DFT results

* gaseous SiClBrI2, name: bromochlorodiiodosilane: ωB97X-D3(BJ) Si–Cl separation 2.028 Å, Si–Br separation 2.187 Å, Si(center)–I(ligand) distance 2.391 Å, bromine–silicon–chlorine angle 109 degrees, bromine–silicon–iodine angle 110 degrees, chlorine–silicon–iodine angle 109 degrees